{"formula": "Mg2Zn5O7", "sg": "Imm2, No. 44", "case": "Imm2-type order, 48% pairs of dissimilar atoms", "xc": "MACE-MPA-0 (machine-learned potential)", "energy relative to the Imm2 order with 29% unlike pairs [meV/atom]": -2.960}